First-principles data

compound; case; method; remark; activation barrier (largest rise from a minimum to a saddle) [eV]; transition-state energy (relative to the separated reactants) [eV]
low-cristobalite SiO2(101) with 4.9 single silanol groups per square nanometre; "reaction O-SiCl3* + NH3 → O-SiCl2(NH2)* + HCl (co-reactant's ligand exchange; following O-H* + SiCl4 → O-SiCl3* + HCl; the grafted Si is bonded to one O of the surface), A = 1.63 nm² per surface cell"; ωB97M-V//r2SCAN+rVV10; r2SCAN+rVV10 missed its lab check on barriers; 0.64; -0.03